First-principles data

We ran PET-MAD-S 1.6 (machine-learned potential) on Be1 Mg3 S3 Te1 (space group R3m, No. 160) and found that its C44 is 21.23 GPa, its Poisson's ratio (Voigt–Reuss–Hill average) is 0.309, its aggregate compressional wave velocity VP is 5.705 km/s, its transverse wave speed cT in a polycrystalline solid is 2.999 km/s and its Debye characteristic temperature from elastic data is 352.8 K. We ran r²SCAN0 on Al2 Ga4 P1 Sb5 (space group P3m1, No. 156) and found that its computed band gap is 1.04 eV. When Ga2AlP2Sb (space group I-4m2) is calculated with DFT-PBEsol, the C13 is 52.80 GPa, the C33 is 106.9 GPa, the C44 is 50.31 GPa, the Poisson's ratio (Voigt–Reuss–Hill average) is 0.261, the estimated Vickers hardness (empirical correlation) is 6.204 GPa and the aggregate compressional wave velocity VP is 5.466 km/s. We ran revTPSS on B2 In1 N4 Sc1 (space group I-42m, No. 121) and found that its ΔHf is -0.37 eV per atom. We ran DD-r²SCANH on In1 O8 W2 Y1 (space group P-3m1, No. 164) (remark: doubtful: the result may owe much to the strain of another method's geometry) and found that its computed band gap is 6.54 eV. When Mn3 Pt2 (space group P4/mmm, No. 123) (-2% uniaxial deformation along [100]) is calculated with PET-OMat-S (machine-learned potential) (remark: not the ground state), the lowest zone-centre optic mode frequency (negative when imaginary) is 41.62 cm^-1. When CaCoMnGe2 (space group I-4m2) (+1.5% biaxial strain in the (001) plane) is calculated with DFT (LDA), the magnetization M is 0.41 μ_B/atom. We ran DFT-PBEsol on Br2 Cl2 Cu2 Hg1 (space group C2, No. 5) and found that its shear modulus (VRH average) is 6.62 GPa, its Young's modulus (Voigt–Reuss–Hill average) is 17.53 GPa, its Poisson's ratio (Voigt–Reuss–Hill average) is 0.323, its aggregate compressional wave velocity VP is 2.195 km/s and its transverse wave speed cT in a polycrystalline solid is 1.121 km/s.